DFT results

DD-r²SCANH with spin-orbit coupling run on K3TlNbO3F3 in Aem2 finished: calculated E_g = 4.6 eV
r²SCAN+rVV10 run on Ag2SiS3 in Cmc21 finished: calculated E_g = 1.6 eV
r²SCAN+rVV10 run on (H₃O)₃Cd₃(HCl)₃I₆ClF₂ in Cm finished: calculated E_g = 2.6 eV
DD-RSH-CAM with spin-orbit coupling run on Si2As2H7 in P-1 finished: calculated E_g = 4.5 eV
HSE06 run on BaAs₂N₄ in I422 finished: calculated E_g = 4.0 eV
HSE06 run on Pb₃O₂(OH)₂ in P4̄2₁c finished: calculated E_g = 3.7 eV
HSE06 run on lithium molybdenum nitride (LiMoN₂) in R3m finished: calculated E_g = 0.0 eV
r2SCAN run on K6Mo2O9 in Fm-3m finished: calculated E_g = 2.1 eV
HSE06 run on Ca₃Pr₄C₂Br₁₀ in C2/m (remark: 4f levels left out) finished: calculated E_g = 2.4 eV
HSE06 run on TlO(OH) in Pnma finished: calculated E_g = 1.4 eV
r²SCAN+rVV10 run on LiCuNi₂V₂O₈ in C2/m finished: calculated E_g = 1.4 eV
HSE06 run on platinum titanium sulfide (PtTiS₄) in P3m1 finished: calculated E_g = 1.0 eV
HSE06 run on Zn13Sb2O16F4 in I-4 finished: calculated E_g = 2.8 eV
r2SCAN run on L21 LaCu₂In finished: calculated E_g = 0.0 eV
HSE06 run on LiCuZnAl₂Se₂S₃ in C222₁ finished: calculated E_g = 3.2 eV
HSE06 run on sodium lithium magnesium telluride (NaLi₅MgTe₄) in Cmcm finished: calculated E_g = 3.2 eV
r2SCAN run on Sc3NiSi3 in C2/m finished: calculated E_g = 0.0 eV
evGW0 run on strontium tin nitride (Sr₄SnN₄) in P1̄ finished: calculated E_g = 1.8 eV
r²SCAN+rVV10 run on Pt2ZnAl in P4/mmm finished: calculated E_g = 0.0 eV
HSE06 run on BaSi₂O₅ in Cmce finished: calculated E_g = 5.9 eV
HSE06 run on Cd4Al6O13 in R-3 finished: calculated E_g = 2.9 eV
HSE06 run on GeWO₄ in Cmmm finished: calculated E_g = 1.3 eV
HSE06 run on SrBi2O2F4 in I4/mmm finished: calculated E_g = 4.2 eV
r2SCAN run on PbNbF7 in Pa-3 finished: calculated E_g = 5.1 eV